CuO4Sc2 (R3m) by SevenNet-l3i5 (machine-learned potential) (remark: doubtful: it relaxed to a cell whose proportions differ from the given one's by over 8%) → E_f -2.52 eV/atom
ordered In0.5Al0.5Bi (F-43m) by MACE-MPA-0+D3(BJ) (machine-learned potential) → E_f 0.14 eV/atom
MgZr2N3Cl (P4/mmm) by RPBE (remark: doubtful: it includes the strain energy of another functional's geometry) → E_f -1.24 eV/atom
ordered In0.8Al0.2P (I-4) by r2SCAN (remark: doubtful: it includes the strain energy of another functional's geometry) → E_f -0.46 eV/atom
HgPb5Se5Te (P3m1) by PET-OMat-S (machine-learned potential) → E_f -0.37 eV/atom
Ge2K2PSb (P3m1) by PW91 (remark: doubtful: it includes the strain energy of another functional's geometry) → E_f -0.27 eV/atom
CrHfN3Zr (Imm2) by SevenNet-l3i5 (machine-learned potential) → E_f -1.28 eV/atom
BiO6Pb2Ta (Pmm2) by r2SCAN → E_f -1.86 eV/atom